Calculations on K3Mg2US6 in C2/m, monoclinic with HSE06 yield a theoretical band gap of 2.82 eV.
Calculations on MnV(PO4)2(OH)2 in P-1, triclinic with HSE06 yield a theoretical band gap of 2.75 eV.
Calculations on MgFeSiO4 in Pnma, orthorhombic with HSE06 yield a theoretical band gap of 3.92 eV.
Calculations on K4Ce3S8 in R-3m, rhombohedral with HSE06 yield a theoretical band gap of 2.11 eV.